1. gas-phase ligand-exchange reaction RuH2F3 + AlH3 → RuH3F2 + AlH2F: ωB97X-D3(BJ) newly formed Ru–H bond distance in product 1 1.57 Å, Ru–H Mayer bond order in the first product (new bond) 0.68, Hirshfeld partial charge on the Ru atom of the first product 0.59 e, r(Al–F) for the bond formed in the second product 1.66 Å, BO_Mayer(Al–F) of the new bond in product 2 1.08, Hirshfeld partial charge q(Al) in the second product 0.61 e